Calculated properties

vdW-DF-cx gives the (100) surface of Ga2AlAs2Sb (space group I-4m2) (6.3 Å film) (remark: doubtful: it includes the strain energy of another functional's geometry) a surface formation energy of 0.78 J/m^2.
RPBE predicts that the (11-20) surface of Sn2GeSi (space group R3m) (8.6 Å film, hydrogen-capped) has an IP of 4.48 eV.
SCC-DFTB (tight binding) predicts that a (0 0 1)-oriented surface of fcc Ag (12.2 Å thin film) has a density of states within about 0.2 eV of the Fermi energy of 0.321 states/eV per atom.
r²SCAN predicts that a (1 0 0)-oriented surface of tetragonal PdCs2I6 (space group I4/mmm) (9.2 Å thin film) has a surface formation energy of 0.13 J/m^2.
GGA-PBE gives rhombohedral Ga5P2As2Sb (space group R3m) an elastic constant C44 of 34.22 GPa, a Hill-averaged Poisson ratio of 0.380, an empirically estimated Vickers hardness of 2.398 GPa, a longitudinal wave velocity of the polycrystalline aggregate of 4.147 km s⁻¹, a S-wave velocity of the polycrystalline material of 1.825 km s⁻¹ and a θD^el of 213.4 K.
HSE06@PBE gives a (1 1 0)-oriented surface of tetragonal SrBaO2 (space group P4/mmm) (10.9 Å thin film) an E_vac − E_CBM of 1.00 eV.
GGA-PBE predicts that neutral Hf on the Ti site (site 2 of 3) in triclinic Ti6HfN7 (space group P-1) (28-site supercell, all Δμ = 0 relative to the elemental phases) (remark: doubtful) has a formation energy of 0.11 eV.
GGA-PBEsol gives As replacing Si in fluorite-type CoSi2 (on 1 of 16 sublattice sites) a cell length a of 5.329 Å, a ⟨dNN⟩ (dopant site, 4-fold coordination) of 2.313 Å and a relative variation of the volume per atom of 0.911 %.
r2SCAN+D3(BJ)-ATM predicts that trigonal Al3Pt2 (space group P-3m1) has a volume of 15.8 Å3/atom.
GGA-PBE gives monoclinic SnGeSb4Te8 (space group P2/m) (remark: doubtful: the cells may differ in a second way, such as a distortion that only some of them made, so their differences needn't come from the stated change) an energy relative to the composition-weighted average of GeSb2Te4 and SnSb2Te4 in their R-3m forms of 1.009 meV atom⁻¹.
LAK predicts that a (0 0 1)-oriented surface of monoclinic GeSiO4 (space group P21/c) (4.7 Å thin film) (remark: doubtful: it includes the strain energy of another functional's geometry) has a surface formation energy of 1.10 J/m^2.
GGA-PBE gives a neutral C vacancy (site 2 of 2) in rhombohedral Zr4C3N (space group R-3m) (cell size N_atoms = 32) an average outward displacement of the defect's nearest neighbors of 0.074 Å and a max. displacement of host atoms of 0.074 Å.